Relaxed structures from a DFT study of one impact of a neutral 25 eV Xe atom on Si(100)-(2×1), with one Br on each dimer atom; incident along the normal, on a line that passes 0.93 Å from Br 2.1 Å above the top and 0.70 Å from Si at the top

They can include metastable forms, forms that only their symmetry keeps from distorting, and reference structures, such as a clean host or a free molecule. Many lattices were held, and may come from another functional. Learned potentials proposed many of the starting structures, and made any amorphous part.

A slab after an impact (16 Br, 32 H and 144 Si atoms), relaxed in r2SCAN with the first 64 atoms held:
192
Lattice="10.8715 10.8715 0 -10.8715 10.8715 0 0 0 27.7" pbc="T T F"
H 0.806 0.806 2.004
H 1.912 1.912 2.004
H -1.914 3.522 2
H 3.524 3.524 2.004
H -0.804 4.632 2
H 4.63 4.63 2.004
H -4.63 6.241 2.004
H 0.804 6.24 2
H 6.242 6.242 2.004
H -3.524 7.348 2.004
H 1.914 7.349 2
H 7.348 7.348 2.004
H -7.35 8.958 2
H -1.912 8.959 2.004
H 3.522 8.958 2
H 8.959 8.959 2.004
H -6.24 10.067 2
H -0.806 10.066 2.004
H 4.632 10.067 2
H 10.066 10.066 2.004
H -4.632 11.676 2
H 0.806 11.677 2.004
H 6.24 11.676 2
H -3.522 12.785 2
H 1.912 12.784 2.004
H 7.349 12.785 2
H -1.914 14.394 2
H 3.524 14.395 2.004
H -0.804 15.503 2
H 4.63 15.502 2.004
H 0.804 17.111 2
H 1.914 18.221 2
Si 0 0 2.927
Si -2.718 2.718 2.927
Si 2.718 2.718 2.927
Si -5.436 5.436 2.927
Si 0 5.436 2.927
Si 5.436 5.436 2.927
Si -8.154 8.154 2.927
Si -2.718 8.154 2.927
Si 2.718 8.154 2.927
Si 8.154 8.154 2.927
Si -5.436 10.872 2.927
Si 0 10.872 2.927
Si 5.436 10.872 2.927
Si -2.718 13.589 2.927
Si 2.718 13.589 2.927
Si 0 16.307 2.927
Si -1.359 1.359 4.286
Si -4.077 4.077 4.286
Si 1.359 4.077 4.286
Si -6.795 6.795 4.286
Si -1.359 6.795 4.286
Si 4.077 6.795 4.286
Si -9.513 9.513 4.286
Si -4.077 9.513 4.286
Si 1.359 9.513 4.286
Si 6.795 9.513 4.286
Si -6.795 12.231 4.286
Si -1.359 12.231 4.286
Si 4.077 12.231 4.286
Si -4.077 14.948 4.286
Si 1.359 14.948 4.286
Si -1.359 17.666 4.286
Si -2.707 5.424 5.631
Si 0.002 8.154 5.628
Si -8.152 10.868 5.621
Si -2.722 10.871 5.643
Si 2.72 10.87 5.624
Si -5.447 13.595 5.613
Si 0 13.59 5.646
Si 5.437 13.586 5.627
Si -2.719 16.309 5.621
Si 2.718 16.311 5.643
Si -0.005 19.038 5.613
Si 0.002 2.717 5.653
Si 2.717 5.436 5.652
Si -5.417 8.134 5.653
Si 5.439 8.15 5.65
Si 8.152 10.873 5.653
Si -1.363 4.085 7.011
Si -4.04 6.759 7.012
Si 1.346 6.807 7.001
Si -6.798 9.516 6.966
Si -1.356 9.494 6.985
Si 4.065 9.523 6.99
Si -9.495 12.214 6.988
Si -4.114 12.241 6.963
Si 1.375 12.214 6.986
Si 6.777 12.24 7.004
Si -6.783 14.933 6.992
Si 4.097 14.944 6.982
Si -1.376 14.965 6.978
Si -4.061 17.648 6.996
Si 1.347 17.703 6.963
Si -1.344 20.372 6.991
Si -8.15 8.167 8.322
Si -10.832 10.834 8.344
Si -5.451 10.869 8.319
Si -0.005 10.865 8.328
Si -8.115 13.55 8.347
Si -2.776 13.618 8.299
Si 2.729 13.593 8.327
Si -0.03 16.369 8.3
Si -2.689 18.998 8.349
Si -0.009 5.457 8.373
Si -2.666 8.111 8.367
Si 2.702 8.18 8.353
Si 5.402 10.886 8.359
Si 8.137 13.595 8.365
Si -5.408 16.276 8.352
Si 5.48 16.251 8.366
Si 1.387 4.066 9.634
Si -6.772 6.787 9.611
Si 4.068 6.775 9.636
Si -4.064 9.505 9.608
Si 6.81 9.518 9.637
Si 9.524 12.202 9.634
Si -1.416 12.254 9.58
Si 1.342 15.006 9.575
Si -1.32 6.791 9.832
Si -9.47 9.503 9.753
Si 1.308 9.484 9.754
Si -6.774 12.196 9.755
Si 4.088 12.274 9.766
Si -4.078 14.934 9.78
Si 6.809 14.907 9.824
Si -1.353 17.665 9.781
Si -0.205 13.806 10.816
Si 0.022 2.695 10.938
Si -5.406 8.136 10.931
Si 5.47 8.116 10.932
Si -2.695 10.851 10.927
Si 2.319 11.244 10.911
Si 2.732 16.303 10.919
Si 2.762 5.4 10.984
Si 8.187 10.828 10.981
Si -5.392 13.508 11.149
Si 0.067 19.005 11.13
Si -2.703 5.422 11.195
Si -8.12 10.847 11.164
Si 5.444 13.54 11.241
Si -2.727 16.308 11.173
Si 0.025 8.167 11.255
Si 0.909 12.484 12.279
Si 1.324 1.397 12.408
Si -1.266 3.993 12.416
Si -4.109 6.862 12.438
Si -6.69 9.431 12.412
Si -1.346 9.691 12.438
Si -3.957 12.14 12.428
Si -6.804 14.901 12.4
Si 4.005 15.003 12.415
Si 1.451 17.593 12.41
Si -1.316 20.404 12.402
Si 1.505 6.715 12.48
Si 6.758 6.825 12.465
Si 6.885 12.079 12.49
Si -1.375 14.923 12.49
Si 4.626 8.965 12.888
Br 2.972 10.563 13.079
Si 2.146 14.074 13.501
Si -0.465 0.485 13.622
Si -2.178 2.193 13.625
Si 2.244 3.182 13.619
Si 0.538 4.898 13.624
Si -5.927 5.93 13.617
Si -7.626 7.644 13.612
Si -3.141 8.683 13.59
Si -4.892 10.348 13.611
Si -2.114 12.974 13.642
Si 0.5 15.817 13.613
Si 5.07 5.682 13.703
Si 7.907 8.511 13.696
Si 3.356 7.292 13.87
Si 6.297 10.226 13.878
Si -0.386 11.323 13.87
Br 2.637 13.358 15.558
Br -2.7 2.714 15.722
Br 0.005 5.376 15.728
Br -8.154 8.163 15.708
Br -2.594 8.225 15.704
Br -5.428 10.857 15.71
Br -8.13 13.569 15.73
Br 5.427 16.276 15.724
Br -2.405 18.721 15.732
Br 0.008 21.729 15.736
Br -2.633 13.493 15.763
Br -5.16 16.024 15.752
Br 0.152 16.206 15.774
Br 2.823 7.926 15.929
Br 5.707 10.696 15.963
